[GGA-PBE] BaAg2GeS4 (I-42m), +3% biaxial strain in the (001) plane: energy relative to the unstrained cell = 10.19 meV/atom, mean in-plane stress, positive in tension = 2.209 GPa
[MACE-MPA-0 (machine-learned potential)] θ-aluminum(III) oxide (C2/m), [001], [010] shear strain component = +2.25%: energy relative to the unstrained cell = 0.994 meV/atom, shear stress = 1.460 GPa
[GGA-PBEsol] Hf3WO8 (Pmmm), +2% biaxial strain in the (001) plane: energy relative to the unstrained cell = 10.71 meV/atom, mean in-plane stress, positive in tension = 8.015 GPa
[PET-OMAD-S+D3(BJ) (machine-learned potential)] γ-tellurium(IV) oxide, uniaxially strained by +2.4% along [100], zero transverse strain (remark: doubtful: it relaxed to a cell whose proportions differ from the given one's by over 8%): energy relative to the unstrained cell = 5.456 meV/atom, uniaxial stress, positive in tension = 4.565 GPa
[PET-OMAD-S (machine-learned potential)] tetragonal ordered HfSn0.5Si0.5O4 (I-4m2), (001) in-plane biaxial strain of +3%, no out-of-plane cell relaxation: energy relative to the unstrained cell = 26.22 meV/atom, mean in-plane stress, positive in tension = 10.96 GPa
[GGA-PBEsol] rhombohedral AgAlSSe (R3m), (0001) biaxial strain, ε = +1.5%: energy relative to the unstrained cell = 3.162 meV/atom, mean in-plane stress, positive in tension = 1.533 GPa
[PET-OMat-S (machine-learned potential)] Hf3Zr3Al2N2 (Amm2), +1.2% biaxial strain in the (100) plane: energy relative to the unstrained cell = 3.818 meV/atom, mean in-plane stress, positive in tension = 2.910 GPa
[PET-OMat-S (machine-learned potential)] tetragonal ordered Mg0.5Zn0.5O (P-4m2), (110) biaxial strain, ε = -1.6%: energy relative to the unstrained cell = 2.301 meV/atom, mean in-plane stress, positive in tension = -1.916 GPa
[r²SCAN] trigonal SnSi2CGe2 (P3m1), (0001) biaxial strain, ε = +2%: energy relative to the unstrained cell = 10.57 meV/atom, mean in-plane stress, positive in tension = 4.186 GPa
[PET-MAD-S 1.6 (machine-learned potential)] trigonal In2AlSb2As (P3m1), (0001) biaxial strain, ε = +2.4%: energy relative to the unstrained cell = 10.86 meV/atom, mean in-plane stress, positive in tension = 2.279 GPa
[DFT-LDA] WMoS4, sheet, +4% biaxial strain in its plane: energy relative to the unstrained cell = 47.76 meV/atom, mean in-plane stress, positive in tension = 6.370 N/m
[PW91] rhombohedral NiAgAl2 (R3m), (0001) biaxial strain, ε = -3% (remark: doubtful): energy relative to the unstrained cell = 18.98 meV/atom
[PET-MAD-S 1.6 (machine-learned potential)] orthorhombic Ag3CuIn8 (C222), (001) biaxial strain, ε = -1.5%: energy relative to the unstrained cell = 2.743 meV/atom, mean in-plane stress, positive in tension = -1.385 GPa
[SevenNet-l3i5+D3(BJ) (machine-learned potential)] hexagonal barium dichloride, under uniaxial strain of -0.5% in the [11-20] direction: energy relative to the unstrained cell = 0.077 meV/atom, uniaxial stress, positive in tension = -0.173 GPa
[GFN1-xTB (tight binding)] beta-gallium sesquioxide, [001], [010] shear strain component = +1.12%: energy relative to the unstrained cell = 0.021 meV/atom, shear stress = 0.081 GPa
[r²SCAN] trigonal In6AsSb5 (P3m1), (0001) biaxial strain, ε = +1%: energy relative to the unstrained cell = 1.946 meV/atom, mean in-plane stress, positive in tension = 0.867 GPa
[revPBE+D3(BJ)] Sb8Te9 (R-3m), -2% uniaxial strain along [11-20]: energy relative to the unstrained cell = 1.839 meV/atom, uniaxial stress, positive in tension = -1.049 GPa
[GGA-PBEsol] trigonal HfZr2S6 (P-3m1), (0001) biaxial strain, ε = -3%: energy relative to the unstrained cell = 21.61 meV/atom, mean in-plane stress, positive in tension = -4.323 GPa
[r²SCAN] monoclinic YScIn2N4 (Cm), [001], [010] shear strain component = +1.5%: energy relative to the unstrained cell = 1.015 meV/atom, shear stress = 1.676 GPa
[SevenNet-l3i5 (machine-learned potential)] SnCuO2, two-dimensional structure, uniaxial strain εyy = +1.5%, y in-plane and ⊥ shortest lattice vector: energy relative to the unstrained cell = 1.170 meV/atom, uniaxial stress, positive in tension = 0.673 N/m
[GGA-PBE] Tl3NbSe4 (I-43m), -2% biaxial strain in the (110) plane: energy relative to the unstrained cell = 2.310 meV/atom, mean in-plane stress, positive in tension = -0.556 GPa
[r²SCAN+D3(BJ)] monoclinic Hf2TiS3Se3 (Cm), (001) biaxial strain, ε = -1.5%: energy relative to the unstrained cell = 5.717 meV/atom, mean in-plane stress, positive in tension = -2.608 GPa
[GGA-PBEsol] monoclinic InAlSe3 (C2/m), uniaxially strained by +4.5% along [100], zero transverse strain: energy relative to the unstrained cell = 9.358 meV/atom, uniaxial stress, positive in tension = 2.744 GPa
[PET-OMat-S (machine-learned potential)] hexagonal Ba5Bi3 (P63/mcm), under uniaxial strain of +1% in the [1-100] direction: energy relative to the unstrained cell = 0.571 meV/atom, uniaxial stress, positive in tension = 0.399 GPa